Calculations on the point defect Zn_i in rock-salt magnesium monoxide (defect charge q = 0, n_def = 1 × 10^20 cm^-3, T = 300 K, RTA solution) with HSE06 (partly with r2SCAN force constants) + T-matrix and Boltzmann transport (remark: the same calculation in r2SCAN missed its lab check) yield a frequency below which phonons contribute 50% of κL of 5.6 THz and a phonon mean-free-path threshold below which 50% of heat conduction occurs of 18 nm.